First-principles data

compound	space group	case	method	remark	result
TaTiMoPd	P4mm	-	BEEF-vdW	-	density of states within about 0.2 eV of the Fermi level 0.817 states/eV per atom; mean Fermi velocity 3.410 10⁵ m/s
CrMoCN	P3m1	+2% biaxial strain in (0001), no Poisson relaxation	r2SCAN+rVV10	-	density of states within about 0.2 eV of the Fermi level 0.532 states/eV per atom; mean Fermi velocity 3.848 10⁵ m/s; energy relative to the unstrained cell 17.55 meV/atom; mean in-plane stress, positive in tension 14.80 GPa
In2B3N4As	Imm2	+4.5% biaxial strain in (001), no Poisson relaxation	N12	doubtful: the k-mesh, or the interpolation on it, may be too coarse	density of states within about 0.2 eV of the Fermi level 0.232 states/eV per atom
HgSnSTe	P21/m	-	WC	-	density of states within about 0.2 eV of the Fermi level 0.290 states/eV per atom
intermetallic MnRu2Al3	P4/mmm	with the lattice vectors of MnFe2Al3	DFT (PBEsol)	-	density of states within about 0.2 eV of the Fermi level 0.679 states/eV per atom; spin polarisation near the Fermi level -22.71 %; largest spin moment on one atom 1.920 μB; orbital moment of the most magnetic element 0.041 μB
magnesium scandium hafnium nitride (MgSc2HfN4)	P2/m	-	DFT-LDA	-	density of states within about 0.2 eV of the Fermi level 0.041 states/eV per atom
vanadium tungsten zirconium carbide (VWZr2C4)	R-3m	-	LDA (VWN)	-	density of states within about 0.2 eV of the Fermi level 0.395 states/eV per atom
Rh5Fe	P4/mmm	-	DFT (PBEsol)	not the ground state	density of states within about 0.2 eV of the Fermi level 1.277 states/eV per atom; spin polarisation near the Fermi level 3.36 %; largest spin moment on one atom 2.418 μB; orbital moment of the most magnetic element 0.061 μB
intermetallic Ta5Mn4Ni	P4/mmm	under biaxial strain of +2% in the (001) plane	optB86b-vdW	-	density of states within about 0.2 eV of the Fermi level 0.621 states/eV per atom
lanthanum cobalt germanide (LaCoGe3)	I4mm	under biaxial strain of +2% in the (001) plane	r2SCAN-L	-	density of states within about 0.2 eV of the Fermi level 0.418 states/eV per atom
L1₁-ordered PtCu	-	-	DFT (PBEsol)	-	density of states within about 0.2 eV of the Fermi level 0.421 states/eV per atom; mean Fermi velocity 7.412 10⁵ m/s; shear modulus (Hill average) 89.79 GPa; Young's modulus (Hill average) 238.4 GPa; elastic constant C11 407.8 GPa; elastic constant C12 163.2 GPa
V3HfCN3	P4/mmm	with the lattice vectors of Ti3HfCN3	r2SCAN meta-GGA	-	density of states within about 0.2 eV of the Fermi level 0.876 states/eV per atom; spin polarisation near the Fermi level 75.30 %; largest spin moment on one atom 1.675 μB
intermetallic Ta2RuCo3Ni2	Cmmm	-	r2SCAN meta-GGA	-	density of states within about 0.2 eV of the Fermi level 0.383 states/eV per atom; spin polarisation near the Fermi level -66.70 %; shear modulus (Hill average) 124.4 GPa; Young's modulus (Hill average) 317.5 GPa; largest spin moment on one atom 1.148 μB; Poisson's ratio (Hill average) 0.276
RuBi2AlO6	R-3	-	rev-vdW-DF2	-	density of states within about 0.2 eV of the Fermi level 0.452 states/eV per atom; spin polarisation near the Fermi level -84.81 %; largest spin moment on one atom 0.715 μB
ScCuAl4Ge2	R-3m	+3.6% shear strain between [0001] and [11-20]	r2SCAN meta-GGA	-	density of states within about 0.2 eV of the Fermi level 0.180 states/eV per atom; energy relative to the unstrained cell 4.619 meV/atom; shear stress 2.289 GPa
intermetallic LaPd4Al3	R-3m	-	SCAN	-	density of states within about 0.2 eV of the Fermi level 0.417 states/eV per atom
hafnium germanide (Hf3Ge2)	P4/mbm	under biaxial strain of -2.4% in the (001) plane	DFT (PBEsol)	-	density of states within about 0.2 eV of the Fermi level 0.675 states/eV per atom; energy relative to the unstrained cell 17.34 meV/atom; mean in-plane stress, positive in tension -6.549 GPa
hexagonal iron monogermanide	P6/mmm	-	HSE06 hybrid DFT	-	density of states within about 0.2 eV of the Fermi level 0.302 states/eV per atom; spin polarisation near the Fermi level -8.52 %; shear modulus (Hill average) 60.66 GPa; Young's modulus (Hill average) 148.2 GPa; elastic constant C11 201.0 GPa; elastic constant C12 53.17 GPa
intermetallic RuPt2NiAl4	Cmmm	-	DFT-LDA	-	density of states within about 0.2 eV of the Fermi level 0.342 states/eV per atom
AuCu2GeTe4	I-42m	-	MVS	-	density of states within about 0.2 eV of the Fermi level 0.472 states/eV per atom
Ba4Ni	Fdd2	+1% biaxial strain in the (001) plane	DFT (PBEsol)	-	density of states within about 0.2 eV of the Fermi level 0.861 states/eV per atom; energy relative to the unstrained cell 0.649 meV/atom; mean in-plane stress, positive in tension 0.253 GPa
W3Ir2Ni	P4/mmm	-	r2SCAN meta-GGA	-	density of states within about 0.2 eV of the Fermi level 0.618 states/eV per atom; shear modulus (Hill average) 164.8 GPa; Young's modulus (Hill average) 423.6 GPa; elastic constant C11 655.4 GPa; elastic constant C12 116.5 GPa; elastic constant C13 231.5 GPa
Mg2CoZn3	R-3m	-	r2SCAN meta-GGA	-	density of states within about 0.2 eV of the Fermi level 0.481 states/eV per atom
silver palladium indium antimonide (Ag3Pd3InSb)	Imm2	under biaxial strain of +2.4% in the (010) plane	rev-vdW-DF2	-	density of states within about 0.2 eV of the Fermi level 0.382 states/eV per atom